Compound & Symmetry & Method & Remark & Energy of mixing from Cs4Au3Ag and Cs4Cu3Ag in the Pmm2 structure [meV/atom] \\
\hline
Cs$_4$Cu$_2$AuAg & Pmm2 & DFT-HSE06 & doubtful: it relaxed to a cell whose proportions differ from the given one's by over 8% & -9.386 \\